Computed values

## rhombohedral InAuSTe [#160]
PBE+D3(BJ) results
ρ: 7.004 g/cm3
mean NN distance: 2.550 Å
unit-cell parameter a: 4.295 Å
lattice constant c: 20.98 Å
mean distance between the In site and its first-shell neighbors: 2.440 Å

## hexagonal AgNi [#187]
DFT-LDA results
ρ: 10.55 g/cm3
mean NN distance: 2.640 Å
unit-cell parameter a: 2.653 Å
lattice constant c: 4.302 Å
average Ni-site bond length (12 nearest neighbors): 2.646 Å

## hexagonal close-packed Pd, started as hcp
GGA-PBE results
ρ: 11.49 g/cm3
mean NN distance: 2.766 Å
unit-cell parameter a: 2.766 Å
lattice constant c: 4.641 Å
shortest distance between palladium and a neighbouring atom: 2.766 Å
measured: Pd (cubic, Fm-3m): density = 12.02 g/cm³ (293 K)

## half-Heusler FeTaSb [#216], +0.5% biaxial strain in the (001) plane
GGA-PBEsol results
ρ: 11.59 g/cm3
mean NN distance: 2.555 Å
minimum distance from Ta to its nearest neighbors: 2.555 Å
longest center-to-vertex distance in the Ta coordination polyhedron: 2.555 Å
relative change in the (001) interplanar spacing: -0.306 %

## rhombohedral Au3In2Sb5 [#160]
GGA-PBEsol results
ρ: 7.737 g/cm3
mean NN distance: 2.682 Å
unit-cell parameter a: 4.447 Å
lattice constant c: 53.74 Å
average Au-site bond length (4 nearest neighbors): 2.658 Å

## tetragonal Ga4Cu4NiAu [#99]
GGA-PBEsol results
ρ: 9.694 g/cm3
mean NN distance: 2.523 Å
unit-cell parameter a: 3.163 Å
lattice constant c: 13.51 Å
average Au-site bond length (14 nearest neighbors): 2.896 Å

## tetragonal TaTiBa2O6 [#123]
GGA-PBE results
ρ: 7.334 g/cm3
mean NN distance: 2.185 Å
unit-cell parameter a: 4.075 Å
lattice constant c: 8.173 Å
average Ti-site bond length (6 nearest neighbors): 2.048 Å

## trigonal Re4SeTe7 [#156]
rev-vdW-DF2 results
ρ: 9.393 g/cm3
mean NN distance: 2.674 Å
unit-cell parameter a: 3.640 Å
lattice constant c: 26.45 Å
average Re-site bond length (6 nearest neighbors): 2.681 Å

## cubic SiO2 [#227], +3.6% uniaxial strain along [001]
r²SCAN results
ρ: 1.955 g/cm3
mean NN distance: 1.607 Å
minimum distance from Si to its nearest neighbors: 1.607 Å
longest center-to-vertex distance in the Si coordination polyhedron: 1.607 Å
⟨ε⊥⟩: -1.449 %
measured: unstrained SiO2 (β-cristobalite (high), Fd-3m): density = 2.2 g/cm³ (high-temperature phase)

## trigonal HfTe2 [#164]
PBE+D3(BJ) results
ρ: 8.405 g/cm3
mean NN distance: 2.870 Å
unit-cell parameter a: 3.884 Å
lattice constant c: 6.560 Å
average Hf-site bond length (6 nearest neighbors): 2.870 Å
measured: a = 3.95, c = 6.69 Å (1T)

## zinc-blende CdTe [#216], +2.4% uniaxial strain along [001]
GGA-PBEsol results
ρ: 5.859 g/cm3
mean NN distance: 2.807 Å
minimum distance from Te to its nearest neighbors: 2.807 Å
longest center-to-vertex distance in the Te coordination polyhedron: 2.807 Å
⟨ε⊥⟩: -0.951 %
measured: unstrained CdTe (cubic, F-43m): density = 5.86 g/cm³

## trigonal Al4Se3S [#156]
PBE+D3(BJ) results
ρ: 3.301 g/cm3
mean NN distance: 2.418 Å
unit-cell parameter a: 3.685 Å
lattice constant c: 16.12 Å
average Al-site bond length (4 nearest neighbors): 2.454 Å

## tetragonal ZnGeTe2 [#123]
r²SCAN results
ρ: 6.564 g/cm3
mean NN distance: 2.913 Å
unit-cell parameter a: 4.132 Å
lattice constant c: 5.825 Å
average Ge-site bond length (6 nearest neighbors): 2.919 Å

## trigonal TiHf2Se4Te2 [#156]
r²SCAN+D3(BJ) results
ρ: 7.032 g/cm3
mean NN distance: 2.699 Å
unit-cell parameter a: 3.742 Å
lattice constant c: 19.00 Å
average Ti-site bond length (6 nearest neighbors): 2.596 Å

## cubic Pb2Y2O7 [#227]
r²SCAN results
ρ: 7.646 g/cm3
mean NN distance: 2.276 Å
unit-cell parameter a: 10.70 Å
average Y-site bond length (6 nearest neighbors): 2.261 Å

## trigonal Mo4S3Se5 [#156], P3m1 order with 10% unlike pairs
PBE+D3(BJ) results
ρ: 6.449 g/cm3
mean NN distance: 2.475 Å
unit-cell parameter a: 3.227 Å
lattice constant c: 24.98 Å

## double perovskite WMgBa2O6, -4.5% uniaxial strain along [001]
GGA-PBE results
ρ: 7.149 g/cm3
mean NN distance: 2.127 Å
minimum distance from O to its nearest neighbors: 1.915 Å
longest center-to-vertex distance in the O coordination polyhedron: 2.192 Å
⟨ε⊥⟩: 1.522 %

## HfSiO4 [C2]
GGA-PBE results
ρ: 3.189 g/cm3
mean NN distance: 1.708 Å
unit-cell parameter a: 5.855 Å
unit cell dimension b: 10.14 Å
lattice constant c: 9.491 Å
lattice angle β of the conventional cell: 90.00 °
measured: HfSiO4 (hafnon (zircon type), I41/amd): density = 6.97 g/cm³

## monoclinic Sn2CGe [#8]
r²SCAN results
ρ: 6.161 g/cm3
mean NN distance: 2.318 Å
unit-cell parameter a: 12.98 Å
unit cell dimension b: 3.926 Å
lattice constant c: 6.917 Å
lattice angle β of the conventional cell: 99.98 °

## fluorite-type PtGa2 [Fm-3m], -0.8% biaxial strain in the (001) plane
GGA-PBE results
ρ: 10.27 g/cm3
mean NN distance: 2.600 Å
minimum distance from Pt to its nearest neighbors: 2.600 Å
longest center-to-vertex distance in the Pt coordination polyhedron: 2.600 Å
relative change in the (001) interplanar spacing: 1.298 %

## monoclinic TaLaSr2As4 [#12]
GGA-PBE results
ρ: 6.181 g/cm3
mean NN distance: 2.839 Å
unit-cell parameter a: 14.49 Å
unit cell dimension b: 4.122 Å
lattice constant c: 7.266 Å
lattice angle β of the conventional cell: 100.3 °

## monoclinic NbHfO4 [#11]
GGA-PBEsol results
ρ: 8.531 g/cm3
mean NN distance: 2.060 Å
unit-cell parameter a: 5.629 Å
unit cell dimension b: 3.280 Å
lattice constant c: 7.432 Å
lattice angle β of the conventional cell: 107.9 °

## hexagonal NbN [#186]
GGA-PBE results
ρ: 6.704 g/cm3
mean NN distance: 1.984 Å
unit-cell parameter a: 3.189 Å
lattice constant c: 6.013 Å
shortest distance between niobium and a neighbouring atom: 1.984 Å
measured: NbN (hexagonal): density = 8.4 g/cm³

## trigonal GeGaSb3Te7 [#156]
rev-vdW-DF2 results
ρ: 6.376 g/cm3
mean NN distance: 2.974 Å
unit-cell parameter a: 4.246 Å
lattice constant c: 23.37 Å
average Ga-site bond length (6 nearest neighbors): 2.933 Å

## cubic BiK3Cl6 [#225]
r²SCAN results
ρ: 2.527 g/cm3
mean NN distance: 2.970 Å
unit-cell parameter a: 11.23 Å
mean distance between the K site and its first-shell neighbors: 3.763 Å

## rhombohedral InMn3O6 [#146]
GGA-PBEsol results
remark: not the ground state
ρ: 5.889 g/cm3
mean NN distance: 1.985 Å
unit-cell parameter a: 5.157 Å
lattice constant c: 13.80 Å
average Mn-site bond length (6 nearest neighbors): 2.020 Å

## rhombohedral Nb3SrS6 [#160]
GGA-PBE results
ρ: 4.714 g/cm3
mean NN distance: 2.512 Å
unit-cell parameter a: 14.35 Å
lattice constant c: 3.310 Å
average S-site bond length (3 nearest neighbors): 2.505 Å

## orthorhombic Ti2N2IBr [#25]
PBE+D3(BJ) results
ρ: 4.754 g/cm3
mean NN distance: 2.238 Å
unit-cell parameter a: 3.419 Å
unit cell dimension b: 3.942 Å
lattice constant c: 8.566 Å
average I-site bond length (2 nearest neighbors): 2.795 Å

## trigonal Mg6S5Se [#156]
GGA-PBEsol results
ρ: 2.308 g/cm3
mean NN distance: 2.457 Å
unit-cell parameter a: 4.056 Å
lattice constant c: 19.44 Å
average Mg-site bond length (4 nearest neighbors): 2.467 Å

## tetragonal KLiF2 [#123]
GGA-PBE results
ρ: 2.222 g/cm3
mean NN distance: 2.495 Å
unit-cell parameter a: 3.547 Å
lattice constant c: 4.991 Å
average K-site bond length (6 nearest neighbors): 2.504 Å

## tetragonal ZnIrTaZr [#99]
GGA-PBEsol results
ρ: 12.99 g/cm3
mean NN distance: 2.730 Å
unit-cell parameter a: 3.227 Å
lattice constant c: 6.500 Å
average Ir-site bond length (14 nearest neighbors): 2.984 Å

## trigonal Mn2CaP2 [#164], spins alternating (11-20) planes
GGA-PBEsol results
ρ: 4.340 g/cm3
mean NN distance: 2.337 Å